Within HSE06, near-interfacial H_i defect in an a-HfO2/a-InGa3Zn2O8 stack (1.9 Å into the amorphous InGa3Zn2O8 from interface 2, bonded to 1 O at charge +1, bonded to 1 In at charge -1) (remark: one site in one model; shallow levels aren't counted; includes a wider rearrangement of the stack) is found to have a stable charge across the gap of amorphous InGa3Zn2O8 of 1 e.

Within HSE06, vacant O site near the boundary between non-crystalline Al2O3 and non-crystalline InGa3Zn2O8 (0.4 Å into the amorphous Al2O3 from interface 2, at a site bonded to 2 Al + 1 Ga + 1 In) (remark: one site in one model; shallow levels aren't counted; includes a wider rearrangement of the stack; a lower structure may be missing) is found to have a stable charge across the gap of amorphous InGa3Zn2O8 of 2 e.